Computed values

ordered MgSe$_{0.5}$S$_{0.5}$ (space group I-42d), p-type transport by r²SCAN+SOC => thermopower S with 1e+18 carriers/cm³ at 900 K 810 uV/K, thermopower S with 1e+19 carriers/cm³ at 900 K 612 uV/K, thermopower S with 1e+20 carriers/cm³ at 900 K 415 uV/K, thermopower S with 1e+21 carriers/cm³ at 900 K 222 uV/K
C14H12Co3N2O12 (space group P-1), at 300 K by r²SCAN+rVV10 => wavenumber below which modes carry 50% of the heat in a polycrystal with 100 nm grains 57 cm⁻¹, wavenumber below which modes carry 90% of the heat in a polycrystal with 100 nm grains 139 cm⁻¹
α-PbO2-type manganous fluoride by r²SCAN+U => nearest-neighbour bond length d(Mn–F) 2.08 Å
CuMnSnS$_{4}$ (space group Imma), at 300 K by r2SCAN meta-GGA (remark: metallic, and in good metals electrons carry most of the heat; the lattice part leaves out scattering by electrons, so may be too high) => grain-interior phonon thermal conductivity parallel to a at 100 nm grain size 2.6 W/(m·K), lattice contribution to the thermal conductivity along b within one grain of size 100 nm 3.2 W/(m·K), lattice thermal conductivity along the c axis within a single 100 nm grain 2.6 W/(m·K)
TmCuSi (space group P6$_{3}$/mmc) by r2SCAN meta-GGA => relative change in cell parameter a (%) for a relative volume change of 1% 0.19, Δc/c (%) per 1% ΔV/V 0.62
Cu$_{2}$MgSiSe$_{2}$S$_{2}$ (space group C2) by r2SCAN meta-GGA => maximum polar-mode LO frequency ω$_{LO}$ 514 cm⁻¹
strontium carbonate (space group P2$_{1}$/m) by r2SCAN meta-GGA => average on-site harmonic force constant for strontium 111 N/m, average on-site harmonic force constant for carbon 900 N/m, average on-site harmonic force constant for oxygen 382 N/m
BaBi2Ga2O7 (space group C2), at 300 K by r2SCAN meta-GGA => third-order force as a percentage of the second-order force for classical thermal displacements 18, percent of heat-carrying phonon scattering due to four-phonon processes 16, percentage contribution of tunneling to thermal conductivity 13